| crystal | case | functional | remark | result |
|---|---|---|---|---|
| atomic F adsorbed on aminated monoclinic HfO2(001), with 3.8 bridging NH2 and 3.8 bridging OH per nm² | 0.95/nm² coverage | r2SCAN+rVV10 | not checked against measurements; the surface is metastable, as it has a lower form; a bond of the surface opens | adsorption energy (negative if bound) -3.31 eV; adsorption energy relative to ½ F2 -2.45 eV |
| single gas-phase pair of neutral K and I atoms | lowest-energy electronic solution found, classical scattering integral over the repulsive part of the pair potential, energy as E_CM | scalar-relativistic CCSD(T) | not checked against measurements | MTCS at 100 eV 5.13 Å²; MTCS at 300 eV 2.98 Å²; MTCS at 1000 eV 1.46 Å²; MTCS at 3000 eV 0.714 Å² |